DFT results

V6Cr2Mo3In (Immm), pressurized to 9 GPa by DFT (r2SCAN) → largest Mo–ligand distance in the first coordination shell 3.017 angstrom, volumetric strain -3.845 %
Mo2S3 (P21/m), +2.25% biaxial strain in the (001) plane by DFT (r2SCAN) → largest Mo–ligand distance in the first coordination shell 2.881 angstrom, strain perpendicular to the (001) plane -1.653 %
ordered W0.5Mo0.5S0.5Se1.5 (Pm), -1.6% [010] uniaxial strain by r2SCAN+D3(BJ) → largest Mo–ligand distance in the first coordination shell 2.542 angstrom, mean transverse strain ε_trans 0.311 %
Mo4Cu3 (Fmmm) by DFT (r2SCAN) → largest Mo–ligand distance in the first coordination shell 3.031 angstrom
MoCr2C (Cmcm), +1.5% [100] uniaxial strain by DFT (r2SCAN) → largest Mo–ligand distance in the first coordination shell 2.974 angstrom, mean transverse strain ε_trans -0.496 %
TiNb2Mo3 (Cmmm) by DFT (r2SCAN) → largest Mo–ligand distance in the first coordination shell 2.789 angstrom
Ta5Mo (Cmmm), pressurized to 8 GPa by DFT (r2SCAN) → largest Mo–ligand distance in the first coordination shell 2.807 angstrom, volumetric strain -3.502 %
MoOs3 (Pmmn), +1.5% biaxial strain in the (100) plane by DFT (r2SCAN) → largest Mo–ligand distance in the first coordination shell 2.819 angstrom, strain perpendicular to the (100) plane -0.952 %